Calculated properties

| crystal | system | theory | remark | result |
|---|---|---|---|---|
| monoclinic zirconium dioxide | vacancy-Mg pair (V$_{O}$–Mg$_{Zr}$), charge +1, spin 1/2, on the O site with 3 Zr at a mean 2.09 Å, about C1 symmetry, nucleus: O with 3 Zr at 2.05 to 2.20 Å, 2.6 Å from the atom with the most spin | r2SCAN on HSE06 geometries | this charge is never the stable one | N↑ − N↓ in the atom's Voronoi cell 0.087 electrons |
| non-polar orthorhombic (Pbcn) HfO2 with N on 3.12% of the anion sites and compensating vacancies on 1.56% of the O sites | clamping: polar-phase (111) plane at +2% biaxial strain, orientation: lowest in energy for this phase, cell: Hf$_{32}$O$_{61}$N$_2$ | r2SCAN+rVV10 | not checked against measurements | energy referenced to the polar Pca21 film 60.0 meV per formula unit |